{"compound": "Al2As3In2Sb", "space_group": "Pmm2", "method": "PET-OMat-S (machine-learned potential)", "remark": "without LO-TO splitting", "ω_max(Γ) [cm^-1]": 337}